Calculated properties

[the learned potential PET-MAD (at r²SCAN's structures)] Pt3Sb4Zr3 [I-43d]: E_f (MLIP) = -0.902 eV atom⁻¹, MLIP energy relative to the mixture or to the other trial = 19 meV/atom, ML-potential pressure P at the DFT lattice parameters = -0.3 GPa